According to r2SCAN, a monoclinic ordered CoSn0.5Ge0.5(001) slab (P2_1/c, #14) (13.4 Å film) has a density of electronic states g(E) within roughly 0.2 eV on either side of the Fermi level of 0.733 states/eV per atom. At the HSE06 level, a monoclinic Pd4AuIn(010) slab (C2/m, #12) (3.9 Å film) shows a theoretical band gap Eg of 0.00 eV. At the r²SCAN+D3(BJ) level, a tetragonal YScSi(100) slab (I4/mmm, #139) (4.2 Å film) shows a WF of 3.11 eV. According to r²SCAN+SOC, Bi substituting for Sn in SnGe9 (I-4m2) (1 in 5) has a density of electronic states g(E) within roughly 0.4 eV on either side of the Fermi level of 0.147 states/eV per atom. At the PBEsol level, the (100) surface of HfNbSn (I4/mmm) (8.0 Å film) shows a WF of 4.39 eV. According to HISS, I substituting for Te in tetragonal MgCu2SnTe4 (P-42m, #111) (1 in 16) (remark: doubtful: the average over energy may be far from the value at the Fermi level itself, and can even change the other way) has a density of electronic states g(E) within roughly 0.4 eV on either side of the Fermi level of 0.085 states/eV per atom. At the r²SCAN+SOC level, a neutral Ca vacancy in trigonal CaPtP (P-3m1, #164) (54-atom cell, from the pure elements) (remark: doubtful: it includes the strain energy of another functional's geometry) shows a ΔEf of 4.58 eV. At the SCAN level, Li substituting for Co in B2 CoAl (Pm-3m) (1 in 16) (remark: doubtful: it includes the strain energy of another functional's geometry) shows a substitutional energy of 1.45 eV. At the SevenNet-0 (machine-learned potential) level, an orthorhombic ordered Mg0.5Zn0.5O(100) slab (Pmmn, #59) (9.0 Å film) shows a surface formation energy of 1.73 J m-2. According to r2SCAN, a hexagonal Nb4InC2Bi(11-20) slab (P-6m2, #187) (8.1 Å film) has a theoretical band gap Eg of 0.00 eV. At the SOGGA level, a neutral Rh-on-Pt antisite defect in tetragonal Sc2Rh4Pt2B (I4/mmm, #139) (36-atom cell, from the pure elements) (remark: doubtful: it includes the strain energy of another functional's geometry) shows a ΔEf of 0.56 eV. At the HSE06 level, a tetragonal Mn4Co3Ni(110) slab (P4/mmm, #123) (6.0 Å film) shows a net spin moment of 2.72 μ_B/atom. At the MACE-MPA-0 (machine-learned potential) level, trigonal In3Cu2Co2Sb3 (P3m1, #156) shows a bulk modulus K of 71 GPa. At the LDA level, TiSnPt2Se8 (C2/m) shows a density of electronic states g(E) within roughly 0.4 eV on either side of the Fermi level of 0.285 states/eV per atom. At the r2SCAN level, a rhombohedral gallium phosphide(0001) slab (R-3m, #166) (6.4 Å film) shows an average nearest-neighbour interatomic distance of 2.240 Å, a film thickness t from the outermost nuclear positions of 5.253 Å and a shortest interatomic distance d_min of 2.240 Å. According to HSE06, a neutral As-on-Pd antisite defect (next to 3 As, 8 Pd and 1 Pt) in triclinic PtPd8As2 (P-1, #2) (33-atom cell, from the pure elements) (remark: doubtful: it includes the strain energy of another functional's geometry) has a ΔEf of 0.05 eV.